DFT results

## Laves phase U₂Fe₃Ge [P6₃/mmc, #194]
r²SCAN results
formation energy: -0.1 eV per atom